DFT results

At the r2SCAN meta-GGA level, YMgPd5As2 (P4/mmm) shows a bulk elastic modulus of 129 GPa.

At the r2SCAN+rVV10 level, Ca2MgAs2 (Cmc21) shows a bulk elastic modulus of 48 GPa.

At the r2SCAN meta-GGA level, C-type indium metaphosphate shows a bulk elastic modulus of 51 GPa.

At the r2SCAN+rVV10 level, C8H9N3O2 (No. 2) shows a bulk elastic modulus of 14 GPa.

According to r2SCAN meta-GGA, Ni9Mn2Zr (No. 123) has a bulk elastic modulus of 182 GPa.

At the r2SCAN meta-GGA level, Sn12Au4La (No. 204) shows a bulk elastic modulus of 73 GPa.

At the r2SCAN+U level, Co3Mg2O8 (No. 186) shows a bulk elastic modulus of 165 GPa.

According to r2SCAN meta-GGA, AlGa2Mg8 (No. 71) has a bulk elastic modulus of 47 GPa.

At the r2SCAN meta-GGA level, IrNi2Ba (No. 166) shows a bulk elastic modulus of 95 GPa.

According to r2SCAN meta-GGA, SnYb2Ge2 (No. 127) has a bulk elastic modulus of 59 GPa.

At the r2SCAN meta-GGA level, AuPt9Mg2 (No. 123) shows a bulk elastic modulus of 216 GPa.

According to r2SCAN meta-GGA, CuYCaTe2S (No. 63) has a bulk elastic modulus of 52 GPa.